DFT results

CdSrSbP (P4/nmm, tetragonal) by r2SCAN+rVV10 -> formation energy -0.70 eV atom⁻¹